With r2SCAN, we obtain for triclinic Nb4Ru4CN3 (P-1) a N(E) within ~0.4 eV of EF of 0.574 states/eV per atom and a total energy with respect to the I4mm-ordered phase of -7.352 meV atom⁻¹. With GFN1-xTB (tight binding), we obtain for Ge7Si6C (R3m) (at 12 GPa) a N(E) within ~0.4 eV of EF of 0.108 states/eV per atom. Calculations on monoclinic Pd8SbP2 (C2/m) ((100) biaxial strain, ε = +1.5%) with r²SCAN+SOC yield a N(E) within ~0.4 eV of EF of 0.385 states/eV per atom. With PBEsol, we obtain for cubic MoRu12 (Im-3) ((001) biaxial strain, ε = +1.5%) a N(E) within ~0.4 eV of EF of 1.131 states/eV per atom, an E_strain of 9.796 meV atom⁻¹ and a mean in-plane normal stress in the tension-positive convention of 7.739 GPa. Calculations on Ga5AlN2Sb4 (C2) with r2SCAN yield a N(E) within ~0.4 eV of EF of 0.161 states/eV per atom. Calculations on triclinic C12H8Br2AuN4 (P-1) (at a pressure of 2.5 GPa) with PBEsol+D3 (remark: doubtful: the average over energy may be far from the value at the Fermi level itself, and can even change the other way) yield a N(E) within ~0.4 eV of EF of 0.104 states/eV per atom. With HSE06, we obtain for orthorhombic Ag2CuSbSe4 (Pmm2) a N(E) within ~0.4 eV of EF of 0.397 states/eV per atom. With PBEsol, we obtain for monoclinic Ru5NiSi6 (C2/m) a N(E) within ~0.4 eV of EF of 0.434 states/eV per atom. Calculations on orthorhombic Ti3TaMn4 (Fmmm) with HISS yield a N(E) within ~0.4 eV of EF of 0.867 states/eV per atom. With v2-sregTM, we obtain for BaPd4O8 (R-3m) a N(E) within ~0.4 eV of EF of 0.813 states/eV per atom. Calculations on cubic Ba2Fe2O7 (Fd-3m) (using the Ba2Ru2O7 cell parameters) with PBEsol yield a N(E) within ~0.4 eV of EF of 0.586 states/eV per atom, a spin polarisation near the Fermi level of 5.90 % and a maximum local spin moment of 2.419 μ_B. With MGGAC, we obtain for orthorhombic Al6W5Ru (Immm) a N(E) within ~0.4 eV of EF of 0.606 states/eV per atom.